Calculated properties

[DFT (r2SCAN)] Ag1 F5 Mg1 [Imma], (101) surface (remark: may be polar): surface energy = 0.37 J/m²